Task: estimate the transition-state theory on r²SCAN+rVV10 result for the reaction O-SiHCl2* + OH → O-SiCl2* + H2O (hydrogen abstraction by a radical; following O-H* + SiHCl3 → O-SiHCl2* + HCl; the grafted Si is bonded to one O of the surface) on (101) surface of α-cristobalite SiO₂ with 4.9 Q³ silanols per nm² (cell area 1.63 nm²) (remark: not checked against measurements; a higher saddle may lie on the way; depends by tenths of an eV on whether the radical is hydrogen-bonded; depends on whether the radical takes a hydrogen bond; the saddle covers only a later part of the step).
Answer: log₁₀(kf / s⁻¹) from the initial state, T = 100 °C -4.2, log₁₀(kf / s⁻¹) from the initial state, T = 200 °C -0.8, log₁₀(kf / s⁻¹) from the initial state, T = 300 °C 1.4 and log₁₀(kf / s⁻¹) from the initial state, T = 400 °C 2.9